Compound	Symmetry	System	Functional	Remark	Result
Sr19Sn5Te24	Pm	gap: HSE06, wavelength: 589, thickness: 500	r2SCAN+rVV10 with independent particles and HSE06's gap, where absorption reaches 1 per μm	-	photon energy at α = 1 × 10⁴ cm⁻¹ 1.53 eV
Rb2Te2	Pbam	gap: HSE06, wavelength: 500, thickness: 500	r2SCAN+rVV10 with independent particles and HSE06's gap, where absorption reaches 1 per μm	by direct transitions alone, 0.59 eV above the indirect gap	photon energy at α = 1 × 10⁴ cm⁻¹ 2.23 eV
Sn2Sb2Se5	P-3m1, no. 164	-	r2SCAN+rVV10 with independent particles and r2SCAN+rVV10's gap, where absorption reaches 1 per μm	by direct transitions alone, 0.25 eV above the indirect gap	photon energy at α = 1 × 10⁴ cm⁻¹ 0.51 eV
NaSnTeI	P4/nmm, no. 129	-	r2SCAN+rVV10 with independent particles and G0W0's gap, where absorption reaches 1 per μm	-	photon energy at α = 1 × 10⁴ cm⁻¹ 0.83 eV
ordered Mg0.25Cd0.75Se	P-43m, no. 215	-	r2SCAN with independent particles and rev-vdW-DF2's gap, where absorption reaches 1 per μm	-	photon energy at α = 1 × 10⁴ cm⁻¹ 0.98 eV
Hg3As2O2F8	P-1, no. 2	-	r2SCAN+rVV10 with independent particles and HSE06's gap, where absorption reaches 1 per μm	-	photon energy at α = 1 × 10⁴ cm⁻¹ 0.90 eV
Hg8Sb3O4F15	P-1, no. 2	-	r2SCAN with independent particles and HSE06's gap, where absorption reaches 1 per μm	0.47 eV above the gap	photon energy at α = 1 × 10⁴ cm⁻¹ 3.00 eV
ThSeS	Pnma, no. 62	gap: HSE06, wavelength: 589, thickness: 500	r2SCAN with independent particles and HSE06's gap, where absorption reaches 1 per μm	-	photon energy at α = 1 × 10⁴ cm⁻¹ 2.30 eV
K2S2O7	C2	-	an independent-particle absorption spectrum (r2SCAN, shifted to HSE06's gap)	by direct transitions alone, 1.24 eV above the indirect gap	photon energy at α = 1 × 10⁴ cm⁻¹ 8.40 eV
NaReO2F4	P-421m, no. 113	-	r2SCAN+rVV10 with independent particles and HSE06's gap, where absorption reaches 1 per μm	-	photon energy at α = 1 × 10⁴ cm⁻¹ 5.05 eV
Li4CdP2	Pmm2	-	r2SCAN+rVV10 with independent particles and r2SCAN+rVV10's gap, where absorption reaches 1 per μm	by direct transitions alone, 0.31 eV above the indirect gap	photon energy at α = 1 × 10⁴ cm⁻¹ 1.91 eV
NbOBr2	P2, no. 3	gap: HSE06, wavelength: 589, thickness: 500	r2SCAN with independent particles and HSE06's gap, where absorption reaches 1 per μm	by direct transitions alone, 0.41 eV above the indirect gap	photon energy at α = 1 × 10⁴ cm⁻¹ 2.14 eV
As2P2S4	C2/c, no. 15	-	r2SCAN with independent particles and HSE06's gap, where absorption reaches 1 per μm	by direct transitions alone, 0.17 eV above the indirect gap	photon energy at α = 1 × 10⁴ cm⁻¹ 2.97 eV
Hg3SnF6	R-3, no. 148	-	r2SCAN with independent particles and HSE06's gap, where absorption reaches 1 per μm	by direct transitions alone, 0.37 eV above the indirect gap	photon energy at α = 1 × 10⁴ cm⁻¹ 3.37 eV
(POBr3)(Br2)3	P63, no. 173	-	an independent-particle absorption spectrum (r2SCAN+D4, shifted to HSE06's gap)	-	photon energy at α = 1 × 10⁴ cm⁻¹ 3.27 eV; electronic contribution to the relative permittivity at the independent-particle level 3.69; long-wavelength birefringence in the independent-particle approximation 0.414; static refractive index in the independent-particle approximation 1.92; Abbe's number 10.8; calculated absorption onset offset E_onset − Eg 0.25 eV
Li4SrP2	R-3m, no. 166	-	r2SCAN+rVV10 with independent particles and HSE06's gap, where absorption reaches 1 per μm	by direct transitions alone, 1.09 eV above the indirect gap	photon energy at α = 1 × 10⁴ cm⁻¹ 2.73 eV
CsAsO2	Cc, no. 9	gap: HSE06, wavelength: 589, thickness: 500	r2SCAN+rVV10 with independent particles and HSE06's gap, where absorption reaches 1 per μm	by direct transitions alone, 0.09 eV above the indirect gap	photon energy at α = 1 × 10⁴ cm⁻¹ 4.57 eV
PtBr2F2	Cmmm	-	r2SCAN+rVV10 with independent particles and HSE06's gap, where absorption reaches 1 per μm	by direct transitions alone, 0.81 eV above the indirect gap	photon energy at α = 1 × 10⁴ cm⁻¹ 2.27 eV
Ba3Hf2SbO9	P3m1	-	r2SCAN with independent particles and HSE06's gap, where absorption reaches 1 per μm	by direct transitions alone, 0.12 eV above the indirect gap	photon energy at α = 1 × 10⁴ cm⁻¹ 3.34 eV
LiScO2	I41/amd, no. 141	gap: HSE06, wavelength: 589, thickness: 500	r2SCAN+rVV10 with independent particles and HSE06's gap, where absorption reaches 1 per μm	0.63 eV above the gap	photon energy at α = 1 × 10⁴ cm⁻¹ 6.37 eV
tetragonal BiOI	P4/nmm, no. 129	-	r2SCAN+rVV10 with independent particles and r2SCAN+rVV10's gap, where absorption reaches 1 per μm	by direct transitions alone, 0.53 eV above the indirect gap	photon energy at α = 1 × 10⁴ cm⁻¹ 2.43 eV
hexagonal ZnIn2S4	P3m1, no. 156	-	r2SCAN+rVV10 with independent particles and HSE06's gap, where absorption reaches 1 per μm	0.58 eV above the gap	photon energy at α = 1 × 10⁴ cm⁻¹ 1.65 eV
Cs4ZrTe3Se	P21/m, no. 11	-	r2SCAN+rVV10 with independent particles and HSE06's gap, where absorption reaches 1 per μm	by direct transitions alone, 0.09 eV above the indirect gap	photon energy at α = 1 × 10⁴ cm⁻¹ 3.11 eV
KCuO	I4/mmm	-	an independent-particle absorption spectrum (r2SCAN, shifted to HSE06's gap)	by direct transitions alone, 0.20 eV above the indirect gap	photon energy at α = 1 × 10⁴ cm⁻¹ 3.10 eV
Na11Si6As5Te22	C2, no. 5	gap: HSE06, wavelength: 589, thickness: 30	r2SCAN+rVV10 with independent particles and HSE06's gap, where absorption reaches 1 per μm	by direct transitions alone, 0.12 eV above the indirect gap	photon energy at α = 1 × 10⁴ cm⁻¹ 1.83 eV
K2ZnGeS4	P42/nnm, no. 134	-	r2SCAN+rVV10 with independent particles and HSE06's gap, where absorption reaches 1 per μm	by direct transitions alone, 0.58 eV above the indirect gap	photon energy at α = 1 × 10⁴ cm⁻¹ 3.09 eV
K3BN2	Pnnm, no. 58	-	an independent-particle absorption spectrum (r2SCAN+rVV10, shifted to HSE06's gap)	by direct transitions alone, 0.81 eV above the indirect gap	photon energy at α = 1 × 10⁴ cm⁻¹ 3.79 eV
RbCd4As3	P4/mmm, no. 123	-	r2SCAN+rVV10 with independent particles and r2SCAN+rVV10's gap, where absorption reaches 1 per μm	-	photon energy at α = 1 × 10⁴ cm⁻¹ 0.60 eV
CsCuHfSe3	Cmcm, no. 63	-	r2SCAN+rVV10 with independent particles and HSE06's gap, where absorption reaches 1 per μm	-	photon energy at α = 1 × 10⁴ cm⁻¹ 1.18 eV
Mg3P2	P-3m1, no. 164	-	r2SCAN with independent particles and HSE06's gap, where absorption reaches 1 per μm	by direct transitions alone, 1.13 eV above the indirect gap	photon energy at α = 1 × 10⁴ cm⁻¹ 2.99 eV
AcTeBr	Pmmn, no. 59	-	r2SCAN with independent particles and HSE06's gap, where absorption reaches 1 per μm	0.39 eV above the gap	photon energy at α = 1 × 10⁴ cm⁻¹ 3.39 eV
KPO3	P21/c	gap: HSE06, wavelength: 589, thickness: 500	r2SCAN with independent particles and HSE06's gap, where absorption reaches 1 per μm	0.62 eV above the gap	photon energy at α = 1 × 10⁴ cm⁻¹ 7.92 eV